r²SCAN+SOC run on Mg2YAu2 (space group I4/mmm, #139), Cu incorporated on the Au sublattice, site fraction 1/10 (remark: doubtful: it includes the strain energy of another functional's geometry) finished: ΔE_sub = 1.38 eV
r2SCAN run on CaLa2Cu4Si4 (space group Immm, #71), neutral Cu-on-Si antisite (3-fold site), simulation box of 33 atoms finished: mean density of states in a window of roughly ±0.4 eV centred on EF = 0.434 states/eV per atom
HSE06 run on PbCdZn6Se8 (space group P-42m, #111), neutral Se vacancy (4-fold site), simulation box of 32 atoms finished: theoretical width of the largest electronic gap close to EF = 1.099 eV, theoretical highest occupied to lowest unoccupied eigenvalue gap = 1.099 eV
PBEsol run on Ta4Rh5 (space group I4/mmm, #139) finished: formation energy from the elements = -0.50 eV/atom
HSE12s run on MnFe3PdNi (space group Pm) (remark: doubtful: a reported test of magnetic order or of stability may not show what is said of it) finished: largest single-site spin moment (m_max) = 4.142 Bohr magnetons
LDA run on (1 1 0) Mg3Pd2In surface (space group P4/mmm, #123), film thickness 8.7 Å (remark: doubtful: it includes the strain energy of another functional's geometry) finished: surface energy σ = 1.18 J m-2
LDA run on (1 1 0) Pt5Au4 surface (space group I4/mmm, #139), film thickness 12.0 Å finished: workfunction = 5.60 eV
r2SCAN run on (0 0 1) MnIr2Ni6 surface (space group P-1, #2), film thickness 5.4 Å (remark: not the ground state) finished: avg. NN distance rNN = 2.417 Å, film thickness measured between the outermost atomic centers = 4.530 Å, shortest interatomic distance = 2.367 Å
GAM run on Sr2FeNbO6 (space group P21/c), (010) surface, 11.1 Å film (remark: not the ground state) finished: conduction band minimum below the vacuum level = 4.28 eV
optB88-vdW run on K2CdSnS4 (space group I-42m), (001) surface, 13.4 Å film finished: theoretical Eg = 0.31 eV [experiment: bulk K2CdSnS4 (monoclinic): band gap = 2.2 eV]
PBEsol+D3(BJ) run on Bi3SbS6, (110) film, about 8 Å thick (on the ordered crystal's own axes) finished: E_vac − E_VBM = 5.18 eV
LDA run on (11-20) ordered AlP0.4As0.4Sb0.2 surface (space group R3m, #160), film thickness 6.0 Å finished: conduction band minimum below the vacuum level = 5.14 eV